InAg₄La [F4̄3m] / MACE-MPA-0 (machine-learned potential) / bulk modulus: 70 GPa
BaAl2Se2Te2 [Cccm], +2% uniaxial strain along [100], other dimensions held / PBEsol / lowest optical phonon at the zone centre (negative if imaginary): 28.86 cm⁻¹ / mean electronic relative permittivity: 6.268 / long-wavelength refractive index (mean over directions): 2.503